formula; case; functional; remark; result
oxidation of the Ga–Sb bond in the GaSb cluster model Ga(OH)₂(H₂O)-SbH₂ by Br₂ in aqueous solution; 3 extra explicit H2O, [etchant] = 1 M, multistep oxidation pathway; ωB97M-V/SMD//B3LYP-D4; "this method missed its lab check; no saddle was found, so a constrained structure stands in for it; includes the metal's uptake of water; the metal may hold too few waters"; free energy of the second transition state (formation of the Sb–Br bond) relative to the isolated reactants at 25 °C -165.6 kJ/mol
rutile TiO₂; W at the Ti position, charge 0, spin 1, about Cs symmetry, nucleus: W with 6 O at 1.87 to 1.99 Å, part of the defect, 3.61 Å from the atom with the most spin; DFT-HSE06; "transition-metal guests' couplings missed their lab check; much of the isotropic part may be the PAW potential's error; the PAW potential made test molecules' isotropic parts too large; the orbital term is left out, and may be large; the isotropic part lacks core polarization; in a test radical the isotropic part was over 25% off the all-electron value"; "¹⁸³W A-tensor principal component with the smallest absolute value -31.6 MHz; ¹⁸³W hyperfine tensor principal value of intermediate magnitude -34.5 MHz; tungsten-183 hyperfine interaction tensor eigenvalue of greatest magnitude -77.3 MHz"
first intermediate in the aqueous cleavage of the Si-Ge bond of SiH(GeH₃)(OH)-GeH₃ (a cluster model of SiGe) by OH⁻ with N(CH₃)₄⁺; "3 further explicit waters, etchant at 1 mol/L, its parts already together, associative path; at this point: adduct"; B3LYP-D4/C-PCM; -; Si(central)–Ge(leaving) bond length 2.581 Å
barium and niobium co-doped tetragonal-phase ZrO₂ (P42/nmc), at 6.25% and 12.5% of cation sites, respectively; no applied stress, one SQS realization with cell contents Zr₂₆Nb₄Ba₂O₆₄; r2SCAN+rVV10; "not checked against measurements; the tetragonal cell is distorted, and is tetragonal only on average"; "shortest pseudocubic lattice parameter 5.133 Å; bpc (apc ≤ bpc ≤ cpc) 5.143 Å; longest pseudocubic lattice parameter 5.331 Å"